{"formula": "amorphous In-Zn mixed oxide with a molar In-to-Zn ratio of 1:1", "case": "H atom (neighbours Zn at 1.66 Å (which has 3 O), Zn at 1.81 Å (3 O); nearest O at 2.36 and 2.55 Å) at an O vacancy with one H 2.2 Å away (charge -1; as H on metal; the missing O was bonded to 2 In and 1 Zn; the metals nearest to the vacant site are Zn at 1.7 Å, In at 1.7 Å, In at 1.9 Å, Zn at 3.1 Å and Zn at 3.5 Å)", "xc": "DFT (r2SCAN)", "remark": "such values missed their lab check, which had only other elements; a learned potential made the glass; it may ionize in a larger cell; metals trap two of the electrons, and in HSE06 such forms are almost never as stable as charge +1", "C_Q (e²qQ/h) of ²H [MHz]": 0.068, "asymmetry η_Q of the quadrupole coupling tensor": 0.11}
{"formula": "Ag at the Σ11 (113)[1-10] symmetric tilt grain boundary in fcc Rh", "case": "substitutional at Rh site, 2.78 solute atoms/nm²", "xc": "LAK + Landauer transport", "remark": "the same calculation in r2SCAN missed its lab check on pure metals' clean boundaries; may not be converged", "RA_doped − RA_clean [fΩ m²]": 0.126, "Sharvin-corrected specific resistance [fΩ m²]": 0.312, "mean electron reflection probability [%]": 42.6, "conductance per area from the Landauer formula [×10¹⁵ S/m²]": 1.367}
{"formula": "amorphous In-Ga-Zn oxide (In:Ga:Zn = 2:3:1)", "case": "O atom (bonded to 2 Ga and 2 Zn at 1.88 to 2.06 Å), defect-free, quenched sample 5", "xc": "LAK on r2SCAN geometries", "remark": "such values missed their lab check; a learned potential made the glass", "¹⁷O quadrupolar coupling constant C_Q [MHz]": 1.23}
{"formula": "SiO2/GaN (polar faces)", "case": "Ga dangling bond (backed by three N) (charge 0; spin moment 1 μB; 0.7 Å into the GaN from the interface at the Ga face (0001) of GaN; nearest its centre are Ga at 0.0 Å, N at 2.0 Å and N at 2.0 Å) in a stack", "xc": "PBEsol on HSE06 geometries", "remark": "atoms' shifts narrowly missed their lab check; one small model of the interface", "defect-induced Ga 2p BE shift in the initial-state approximation (one atom, 0.0 Å from the defect center) [eV]": 0.34, "initial-state contribution to the defect-induced N 1s binding-energy shift ΔE_B, averaged over 2 atoms 2.0 Å from the defect center (algebraically lower of 2 distinct shifts at that distance) [eV]": 0.08, "change in N 1s binding energy on introducing the defect (initial-state model, single atom, higher in value of 2 kinds of site 2.0 Å from the defect centre) [eV]": 0.14, "mean initial-state Ga 2p core-level shift (CLS) in binding energy due to the defect for 5 atoms at 3.1 Å from its centre [eV]": 0.02, "defect-induced O 1s BE shift in the initial-state approximation (one atom, 3.1 Å from the defect center) [eV]": 0.05, "initial-state contribution to the defect-induced Ga 2p binding-energy shift ΔE_B, averaged over 2 atoms 3.2 Å from the defect center (algebraically lower of 2 distinct shifts at that distance) [eV]": 0.02}
{"formula": "amorphous In-Ga mixed oxide with a molar In-to-Ga ratio of 1:5", "case": "O atom (neighbours Ga at 1.86 Å (which has 4 O), Ga at 1.90 Å (4 O), Ga at 1.92 Å (4 O); 3.82 Å from the defect) at an O vacancy (charge +2; the missing O was bonded to 1 In and 2 Ga; nearest metals In at 1.9 Å, Ga at 2.0 Å, Ga at 2.6 Å, Ga at 2.7 Å and In at 3.3 Å)", "xc": "DFT (r2SCAN)", "remark": "not checked against measurements; a learned potential made the glass; includes a lasting rearrangement of the glass; without the cell's charged background, about 0.2 eV higher per unit of positive charge; with the core hole its sign may differ", "initial-state chemical shift of the O 1s binding energy from its mean in the defect-free film [eV]": 0.90, "initial-state O 1s core-level binding energy shift relative to the same atom in the defect-free structure [eV]": 0.98}
{"formula": "amorphous Ga2O3", "case": "O atom (bonded to 3 Ga at 1.80 to 1.89 Å), defect-free, quenched sample 8", "xc": "r2SCAN with semicore states", "remark": "such values missed their lab check; a learned potential made the glass", "¹⁷O quadrupolar coupling constant C_Q [MHz]": 4.47}
{"formula": "reaction Cu(hfac)2(g) + [Al(N(CH3)2)3]2(g) + 13/2 H2(g) → CuAl(s) + Al(N(CH3)2)2(hfac)(g) + 4 CH3NCH2(g) + CH3CCH(g) + C2H4(g) + 2 H2O(g) + 6 HF(g)", "case": "hfac: hexafluoroacetylacetonate", "xc": "optB88-vdW//rev-vdW-DF2", "remark": "this method missed its lab check, putting depositions too far uphill", "ΔE_rxn (electronic) [eV]": 2.26, "ΔG at 200 °C with each gas at 1 bar [eV]": -3.46, "ΔG at 300 °C with each gas at 1 bar [eV]": -4.72, "ΔG at 400 °C with each gas at 1 bar [eV]": -5.96}
{"formula": "Ir atom dissolved interstitially in amorphous GeSe", "case": "cell average, taking the minimum-energy configuration from each cell", "xc": "r2SCAN+rVV10 on r2SCAN geometries", "remark": "not checked against measurements; a learned potential made the glass", "(+3/+1) defect level above the top of the valence band [eV]": 0.09, "(+1/−1) defect level above the top of the valence band [eV]": 0.53}